At the GFN1-xTB (tight binding) level, ordered Ge$_{0.75}$Si$_{0.25}$ in P3m1 (-1.2% equibiaxial strain in (0001)) (remark: doubtful: the gap is so narrow that the bands may be crossed or inverted) shows a theoretical band gap of 0.11 eV.

According to rVV10, Se$_2$Zr in P2$_1$/c (remark: doubtful: it includes the strain energy of another functional's geometry) has an energy relative to the Pca21 structure of -29.34 meV/atom.

According to DFT-LDA, ZrMoSn2S4Se4 in P3m1 (remark: doubtful: it includes the strain energy of another functional's geometry) has a formation energy of -0.66 eV per atom.

According to GGA-PBEsol, F$_5$Mn$_3$O in P$\bar{1}$ (+1.5% equibiaxial strain in (001)) (remark: not the ground state) has a net magnetic moment of 1.56 μB per atom.

According to r²SCAN, AgCuNiSn in F$\bar{4}$3m has a density of states within about 0.2 eV of the Fermi level of 0.392 states/eV per atom and a mean Fermi velocity of 8.563 10⁵ m/s.

At the GGA-PBE level, MnTe in P6$_3$/mmc (+1.2% equibiaxial strain in (0001)) (remark: doubtful: it relaxed to a cell whose proportions differ from the given one's by over 8%) shows an energy relative to the unstrained cell of 1.249 meV/atom and a mean in-plane stress, positive in tension of 0.809 GPa.

At the GGA-PBE level, CeTi2Ge2Sb in P4mm, tetragonal shows a formation energy of -0.43 eV per atom.

According to SevenNet-l3i5 (machine-learned potential), As$_2$In$_6$P$_3$Sb in P$\bar{4}$m2 has a lowest optical phonon at the zone centre (negative if imaginary) of 37.24 cm⁻¹.

According to HSE06@PBE, ordered Mg$_{0.5}$Zn$_{0.5}$HfO$_3$ in R3 (-0.8% equibiaxial strain in (0001)) has a theoretical band gap of 6.47 eV.

According to r²SCAN, HfO2 in Pca21 has a lattice constant a of 5.222 Å, a lattice constant b of 5.008 Å, a lattice constant c of 5.037 Å, a density of 10.61 g/cm³ and a mean distance to the nearest neighbour of 2.053 Å. In the lab, HfO2 (phase not stated) shows a density of 10.2 g/cm³.

At the GGA-PBE level, ordered Cs$_{0.25}$K$_{0.75}$HgSb in P2/m (+3% [100] uniaxial strain) shows a longest distance from Hg to its first shell of neighbours of 2.876 Å and a mean transverse strain of -0.859 %.

According to r²SCAN, Ga$_2$La in P6/mmm (using the SrGa$_2$ cell parameters) has a mean distance to the nearest neighbour of 2.811 Å and a mean distance from the La site to its 12 nearest neighbours of 3.449 Å.

According to GGA-PBEsol, GaO$_3$Sc in R3c (at a pressure of 5 GPa) has a theoretical band gap of 3.94 eV.

According to GGA-PBE, HfNbV2O8 in C2/m, monoclinic has a formation energy of -2.70 eV per atom.

At the PET-OMat-S (machine-learned potential) level, HgIr$_3$N in Pm$\bar{3}$m shows a lowest optical phonon at the zone centre (negative if imaginary) of -118.2 cm⁻¹.

At the SCAN level, Ni in Fm$\bar{3}$m shows a net magnetic moment of 0.79 μB per atom. Experiment gives Ni (Fm-3m) a saturation moment per atom of 0.6 μB (fcc).

At the GFN1-xTB (tight binding) level, NbWS4 in P-6m2 shows a volume of 16.8 Å³ per atom.

At the GGA-PBEsol level, a sheet of ordered MoSe$_{0.5}$S$_{1.5}$ (-2.4% uniaxial strain along the shortest lattice vector) shows a hole mass (harmonic mean over directions) of 0.625 m_e, an energy relative to the unstrained cell of 7.509 meV/atom and a uniaxial stress, positive in tension of -3.439 N/m.

According to optB88-vdW, rhombohedral Ba$_2$BiO$_6$Ta (+1% [0001] uniaxial strain) has a mean electron effective mass of 0.47 electron masses.

At the MACE-MPA-0 (machine-learned potential) level, ordered Na$_{0.75}$Li$_{0.25}$I in P$\bar{4}$3m shows a longitudinal speed of sound in a polycrystal of 2.404 km/s, a transverse speed of sound in a polycrystal of 0.951 km/s and an elastic Debye temperature of 91.77 K.

At the r²SCAN level, Li2CoC2O6 in Fdd2 shows a largest spin moment on one atom of 2.680 μB.

At the GGA-PBEsol level, Ni$_6$Pd in Immm (+0.8% equibiaxial strain in (010)) shows a volume of 11.1 Å³ per atom.

At the r²SCAN level, InGaAlP3 in Imm2 (+2% biaxial strain in the (001) plane) shows a theoretical band gap of 1.77 eV.

According to LAK, Pb$_3$PtSe$_3$Te in P4/mmm (remark: doubtful: it includes the strain energy of another functional's geometry) has a formation energy of -0.25 eV per atom.